α-quartz O2Si, Na in an interstitial position (Na(i)), total magnetization (μB): 0 for q = +1, 1 for q = 0 by DD-r2SCAN (remark: one charge is never the lowest (negative U); one vibration describes it poorly; such values missed their lab check) -> Huang Rhys factor (charge +1, from the geometry of charge 0) 130, effective phonon energy (charge +1, along the +1/0 configuration coordinate) 25 meV, effective phonon energy (charge 0, along the +1/0 configuration coordinate) 29 meV, emission width at 0 K (hole capture at charge 0) 0.73 eV
iodine loss from adsorbed SiI3OH (SiI3OH* → SiI2OH* + I*) on the Mo/Si-terminated (110) slab of tetragonal MoSi2 by rev-vdW-DF2 (remark: the barrier may be too low, as DFT didn't follow the whole path) -> Si-I distance in the transition state (breaking bond) 3.46 Å, magnitude of the transition state's imaginary frequency (rigid slab) 52 cm-1, net Bader charge on the adsorbate in the transition state -0.68 e, zero-point correction to the forward barrier -0.01 eV